Computed values

r²SCAN gives Zr₄MoZn₃ (P4/mmm) an elastic constant (C11) of 178 GPa, an elastic constant (C12) of 99.0 GPa, an elastic constant (C13) of 93.4 GPa, an elastic constant (C33) of 148 GPa, an elastic constant (C44) of 47.8 GPa and an elastic constant (C66) of 66.7 GPa.
r²SCAN gives Ba₂SrGa₂Sn₂ (Immm) a quadrupole coupling size (Sr) of 4.50 MHz, a highest NQR line (Sr) of 0.709 MHz, a field gradient Vzz (Ga) of -4.88 ×10²¹ V/m², a field gradient's asymmetry (Ga) of 0.28, a quadrupole coupling size (Ga) of 20.2 MHz and a highest NQR line (Ga) of 10.2 MHz.
HSE06 gives C₁₄H₁₀CuN₂O₈ (P-1) a sizes of the largest moments within atomic spheres (Cu) of 0.74 μB.
r2SCAN+rVV10 predicts that C₈H₇N₉O₈ (P-1) has a formation energy of -0.03 eV per atom.
r2SCAN+rVV10 predicts that Cs₃Sn₂Br₃Cl₄ (Immm) has a formation energy of -1.65 eV per atom.
r²SCAN predicts that Ca2Y (Cmcm) has a volume of 38.8 Å³ per atom.
r²SCAN gives Y₃NiAl₃Si₂ (P-62m) a shear modulus of 70.1 GPa, a Young's modulus of 170 GPa, a Poisson ratio of 0.21, a density of 4.54 g/cm³, a hydrostatic bulk modulus of 97.6 GPa and a universal anisotropy index of 0.52.
r²SCAN predicts that SrMg₂AuZn (I4mm) has a formation energy of -0.43 eV per atom.